Simulation summary

1. KH (100) with a MgF₂ (100) overlayer: r²SCAN+rVV10 work of separation (WoS) 0.314 J/m², smallest cross-interface atomic separation 1.88 Å, interface dipole barrier 1.16 eV
2. SrCN₂ (011̄2) with an AgAlSe₂ (101) overlayer: r²SCAN+rVV10 work of separation (WoS) 0.918 J/m², smallest cross-interface atomic separation 1.89 Å, interface dipole barrier 2.25 eV
3. TiC (100) with a ScPt₃ (100) overlayer: r²SCAN+rVV10 work of separation (WoS) 3.01 J/m², smallest cross-interface atomic separation 2.20 Å, contact potential difference Φ(ScPt₃) − Φ(TiC) 0.616 eV
4. C2/m CuAl(10-1) on P6/mmm YCu5(10-10): r²SCAN+rVV10 work of separation (WoS) 3.25 J/m², smallest cross-interface atomic separation 2.34 Å, contact potential difference Φ(CuAl) − Φ(YCu₅) 0.0342 eV
5. Cu (110) with a Ni₃Si (110) overlayer, fit 3: r²SCAN+rVV10 work of separation (WoS) 4.84 J/m², smallest cross-interface atomic separation 2.43 Å, contact potential difference Φ(Ni₃Si) − Φ(Cu) -0.369 eV
6. Au (100) with a TaNi₂ (112) overlayer, fit 3: r²SCAN+rVV10 work of separation (WoS) 3.62 J/m², smallest cross-interface atomic separation 2.56 Å, contact potential difference Φ(TaNi₂) − Φ(Au) -1.24 eV
7. Pbca HfO2(010) on P42/nmc ZrO2(001): r²SCAN+rVV10 work of separation (WoS) 3.68 J/m², smallest cross-interface atomic separation 2.00 Å, interface dipole barrier 0.0411 eV
8. bcc W (111) with a HfGe₂ (010) overlayer, fit 3: r²SCAN+rVV10 work of separation (WoS) 4.29 J/m², smallest cross-interface atomic separation 2.51 Å, contact potential difference Φ(HfGe₂) − Φ(W) -0.466 eV
9. TiAl (101)/Mg-terminated KMgF₃ (001) interface: r²SCAN+rVV10 (remark: this method failed a lab check: a work of adhesion's change between two substrates) interfacial cleavage energy 0.600 J/m², adhesion work (no more than twice the surface energy of the metal) 0.603 J/m², angle of contact 135 degrees
10. AlP (110) with a Ba₂ZrS₄ (001) overlayer, fit 2: r²SCAN+rVV10 work of separation (WoS) 0.614 J/m², smallest cross-interface atomic separation 2.14 Å, interface dipole barrier -1.63 eV
11. YOF (0001) with a CaO (100) overlayer: r²SCAN+rVV10 work of separation (WoS) 0.635 J/m², smallest cross-interface atomic separation 2.31 Å, interface dipole barrier -0.813 eV
12. Co₂B (110) with a β-W (111) overlayer: r²SCAN+rVV10 work of separation (WoS) 6.53 J/m², smallest cross-interface atomic separation 2.36 Å, contact potential difference Φ(W) − Φ(Co₂B) -0.322 eV
13. WC (101̄0) with a Cu (100) overlayer: r²SCAN+rVV10 work of separation (WoS) 3.59 J/m², smallest cross-interface atomic separation 1.91 Å, contact potential difference Φ(Cu) − Φ(WC) -0.862 eV
14. BaSnO₃ (110) with a Mg₂Sn (110) overlayer, fit 2: r²SCAN+rVV10 work of separation (WoS) 1.98 J/m², smallest cross-interface atomic separation 1.91 Å, interface dipole barrier -0.0548 eV
15. P-6m2 MoC(10-10) on F-43m TaRuSb(110): r²SCAN+rVV10 (remark: this method failed a lab check: work of separation) work of separation (WoS) 4.04 J/m²
16. CeO₂ (110) with a SiC (110) [F4̄3m] overlayer: r²SCAN+rVV10 work of separation (WoS) 1.91 J/m², smallest cross-interface atomic separation 1.66 Å, interface dipole barrier 2.53 eV
17. BaWO₄ (001) with a Pd (100) overlayer: r²SCAN+rVV10 (remark: this method failed a lab check: work of separation) work of separation (WoS) 0.866 J/m²
18. Pnnm OsSb2(110) on P63/mmc GaS(0001): r²SCAN+rVV10 work of separation (WoS) 0.285 J/m², smallest cross-interface atomic separation 3.44 Å, interface dipole barrier -0.0754 eV
19. Al (111) with a NbSb₂ (201̄) overlayer: r²SCAN+rVV10 work of separation (WoS) 1.37 J/m², smallest cross-interface atomic separation 2.70 Å, contact potential difference Φ(NbSb₂) − Φ(Al) 0.688 eV
20. GaAs (110) with a CoGa (110) overlayer: r²SCAN+rVV10 (remark: this method failed a lab check: work of separation) work of separation (WoS) 1.50 J/m²
21. AlInN₂ (010) [wurtzite (10-10)] with a ZnO (101̄0) overlayer: r²SCAN+rVV10 work of separation (WoS) 3.03 J/m², smallest cross-interface atomic separation 1.98 Å, interface dipole barrier 0.316 eV
22. CaF₂ (110) with a cubic CdSe (110) overlayer: r²SCAN+rVV10 work of separation (WoS) 0.301 J/m², smallest cross-interface atomic separation 2.26 Å, interface dipole barrier 1.03 eV
23. ScSe (100) with a HoS (100) overlayer: r²SCAN+rVV10 work of separation (WoS) 1.44 J/m², smallest cross-interface atomic separation 2.60 Å, contact potential difference Φ(HoS) − Φ(ScSe) -0.587 eV
24. Fm-3m RbBr(100) on R-3m Ba3P2O8(0001): r²SCAN+rVV10 work of separation (WoS) 0.385 J/m², smallest cross-interface atomic separation 3.08 Å, interface dipole barrier 0.851 eV